Computed values

With DFT-r2SCAN, we obtain for Sr4SSe3 (R-3m) a minimum optical phonon frequency ω$_{min}$ at the Γ point (imaginary modes negative) of 62.54 cm-1, an average electronic part of the relative permittivity of 4.592, a n$_{∞}$ (orientational average) of 2.143 and a double refraction (n$_{e}$ − n$_{o}$) of -0.002.
Calculations on SrTiIrGa (F-43m) with DFT-PBEsol yield a minimum optical phonon frequency ω$_{min}$ at the Γ point (imaginary modes negative) of 118.9 cm-1 and a double refraction (n$_{e}$ − n$_{o}$) of 0.000.